{"formula": "Co3Cu3Al8", "sg": "P-1", "case": "neutral copper vacancy (VCu) (10-fold site), 28-atom cell", "xc": "r2SCAN", "DOS within ~0.4 eV of E_F [states/eV per atom]": 0.364}
{"formula": "PdNiP", "sg": "P4/nmm", "case": "(100) surface, 14.3 Å film", "xc": "mBEEF", "calculated energy band gap [eV]": 0.0}
{"formula": "CuNiCo6Al4", "sg": "I4/mmm", "xc": "r2SCAN", "remark": "doubtful", "bulk modulus B [GPa]": 172}
{"formula": "Ca4PBr5", "sg": "C2/m", "case": "(010) face, 4.2 Å film", "xc": "PBEsol", "calculated minimum direct band gap [eV]": 1.884}
{"formula": "BaAl2Sn2", "sg": "P4/nmm", "case": "neutral barium vacancy (VBa), 30-atom cell, from the pure elements", "xc": "PBEsol", "E_form [eV]": 2.7}
{"formula": "MoPt2Si3", "sg": "Pmc2_1", "case": "neutral platinum-on-silicon antisite defect (PtSi) (next to 4 Mo and 2 Pt), 24-atom cell", "xc": "PBEsol", "DOS within ~0.4 eV of E_F [states/eV per atom]": 0.356}
{"formula": "La3SnO2", "sg": "I4/mmm", "case": "neutral carbon interstitial defect (C_i), 30-atom cell, from the pure elements", "xc": "r²SCAN+SOC", "remark": "doubtful: it includes the strain energy of another functional's geometry", "E_form [eV]": 1.4}
{"formula": "Hf2Ir2Co2InGa", "sg": "P-4m2", "case": "neutral Ir vacancy, 32-atom cell", "xc": "PBEsol", "largest displacement of a host atom [Å]": 0.131}
{"formula": "Ti3Mo3Al2", "sg": "R32", "case": "lead substituting for molybdenum (PbMo), 1 in 12", "xc": "PBEsol", "DOS within ~0.4 eV of E_F [states/eV per atom]": 0.985}
{"formula": "PdAg4Sn", "sg": "C2/m", "case": "(110) face, 7.6 Å film", "xc": "HSE06", "work function φ [eV]": 4.3}
{"formula": "PrFe2Si2", "sg": "I4/mmm", "case": "(101) surface, 3.6 Å film", "xc": "r2SCAN", "E_surf [J m-2]": 1.9}
{"formula": "VSeSN3Cl2", "sg": "P-1", "xc": "M05", "calculated energy band gap [eV]": 2.4}
{"formula": "WAl12", "sg": "Im-3", "xc": "AM05", "remark": "doubtful", "DOS within ~0.4 eV of E_F [states/eV per atom]": 0.323}
{"formula": "potassium chromite", "sg": "C2/m", "case": "platinum substituting for chromium (PtCr), 1 in 8", "xc": "r2SCAN", "remark": "doubtful: the run may have ended in a false, metastable or unconverged electronic or spin state", "total spin magnetic moment of the cell [Bohr magnetons]": 2.001}
{"formula": "NbTeSe", "sg": "Cm", "xc": "rVV10", "DOS within ~0.4 eV of E_F [states/eV per atom]": 0.798, "ΔH_mix relative to NbSe2 (R3m) and NbTe2 (R3m) [meV per atom]": 7.139}
{"formula": "Ag12CuIn3", "sg": "P4/mmm", "case": "neutral indium vacancy (VIn) (site 1 of 2), 32-atom cell", "xc": "HSE03", "DOS within ~0.4 eV of E_F [states/eV per atom]": 0.262}